Simulation summary

Crystal & Space group & System & Method & Result \\
\hline
MgGeN2 & R-3m & +0.5% uniaxial strain along [11-20] & PET-OMAD-S (machine-learned potential) & volume per atom 9.5 Å³ per atom \\
monoclinic YSc$_{2}$In$_{2}$N$_{5}$ & Cm, no. 8 & - & r²SCAN & wavenumber of the lowest-lying optical phonon at the Brillouin zone centre (negative if imaginary) 119.7 1/cm; relative permittivity ε$_{r}$ (electronic contribution, averaged over directions) 8.380; polarization-averaged long-wavelength refractive index 2.895 \\